manganese(II) selenite in Pnma, (100) slab, 6.0 Å film
functional: r²SCAN
remark: not the ground state
E_vac − E_VBM: 5.80 eV

Re₃Ir in I4/mmm, (100) slab, 3.9 Å film
functional: PET-MAD-S 1.6 (machine-learned potential)
surface energy: 3.50 J/m²

WSSe in P-3m1, freestanding sheet, 1 layer
functional: PBE+D3(BJ)
remark: doubtful
E_vac − E_VBM: 5.77 eV

ThNi₂ in Fd-3m, neutral interstitial B atom (Bᵢ), 24-atom cell
functional: r2SCAN+rVV10
D(E) averaged from about 0.4 eV below to about 0.4 eV above E_F: 0.878 states/eV per atom

TaIrSi₂ in Pmn2₁
functional: LDA
D(E) averaged from about 0.2 eV below to about 0.2 eV above E_F: 0.398 states/eV per atom

MnP-type palladium monosilicide in Pnma, (100) slab, 11.1 Å film
functional: WC
remark: doubtful: it includes the strain energy of another functional's geometry
surface energy: 1.88 J/m²

HfReS₂Se₂ in P-6m2, Se-site P (P_Se), under +2.4% of biaxial strain in the (0001) plane (on the ordered crystal's own axes), 1 in 8
functional: rev-vdW-DF2
D(E) averaged from about 0.4 eV below to about 0.4 eV above E_F: 0.448 states/eV per atom

SnSSe in Pm, freestanding sheet, 2 layers
functional: PBE+D3
CBM depth below vacuum: 5.47 eV

WSTe in P6₃mc, freestanding sheet, 1 layer
functional: r2SCAN+rVV10
remark: doubtful
E_vac − E_VBM: 4.51 eV

SrAg₂Si₂ in I4/mmm, (100) slab, 6.6 Å film
functional: GGA-PBE
remark: doubtful
D(E) averaged from about 0.2 eV below to about 0.2 eV above E_F: 0.373 states/eV per atom

platinum, substitutional Pd (Pd_Pt), 1 in 27
functional: GGA-PBE
ΔE_sub: -0.09 eV

TiNiGe in Pnma, (010) slab, 3.7 Å film
functional: MACE-MPA-0 (machine-learned potential)
surface energy: 1.82 J/m²

Zr₂W₂C₃ in R3m, C-site Cl (Cl_C) (site 2 of 3), 1 in 12
functional: r²SCAN
D(E) averaged from about 0.4 eV below to about 0.4 eV above E_F: 0.359 states/eV per atom

β-FeB in Pnma, (001) surface, 7.9 Å film
functional: r²SCAN
D(E) averaged from about 0.2 eV below to about 0.2 eV above E_F: 0.437 states/eV per atom
spin polarisation near the Fermi level: -37.36 %
maximum site-projected spin moment: 2.488 Bohr magnetons

gallium monoselenide in P-1
functional: PBE+D3(BJ)
length of lattice vector a: 3.821 Å
unit cell dimension b: 5.055 Å
unit cell dimension c: 5.524 Å
ρ: 5.166 g/cm^3
average nearest-neighbor distance: 2.488 Å
average distance between Ga and its 4 nearest neighbours: 2.500 Å
measured: GaSe (hexagonal (lamellar)): density = 5.01 g/cm³

PdNiGe2 in Pmn21, (100) surface, 7.0 Å film
functional: SevenNet-l3i5 (machine-learned potential)
surface energy: 1.00 J/m²

Al₃As₂Sb in Imm2, (100) slab, 8.3 Å film
functional: GGA-PBEsol
CBM depth below vacuum: 4.25 eV

MnFe3Ni12 in P4/mmm, Co substituting for Ni (site 2 of 5), 8.33% Co
functional: GGA-PBEsol
D(E) averaged from about 0.4 eV below to about 0.4 eV above E_F: 0.909 states/eV per atom
spin polarisation near the Fermi level: -33.46 %
total magnetization of the cell: 19.52 Bohr magnetons
maximum site-projected spin moment: 2.860 Bohr magnetons

CoNiSi₄ in R-3m, neutral Ni monovacancy (V_Ni), 24-atom cell
functional: LDA
D(E) averaged from about 0.4 eV below to about 0.4 eV above E_F: 0.253 states/eV per atom

Y₂AsBr₃ in P4/mmm
functional: GGA-PBEsol
D(E) averaged from about 0.4 eV below to about 0.4 eV above E_F: 0.246 states/eV per atom

TaNbC in P3m1, Ta-site Pb (Pb_Ta), 25% Pb
functional: WC
D(E) averaged from about 0.4 eV below to about 0.4 eV above E_F: 0.406 states/eV per atom

YCl3 in C2/m
functional: PBE+D3(BJ)
static k value: 5.7

MoW₂N₃ in P31c
functional: GGA-PBEsol
D(E) averaged from about 0.4 eV below to about 0.4 eV above E_F: 0.532 states/eV per atom

GaAlPSb in P3m1, (11-20) slab, 6.2 Å film
functional: revPBE
CBM depth below vacuum: 4.43 eV